Simulation summary

crystal, symmetry, theory, volume [Å³/atom]
Na2NiCoO4, No. 15, r²SCAN, 9.4
Sr2Hf2S7, No. 12, r²SCAN+rVV10, 22.7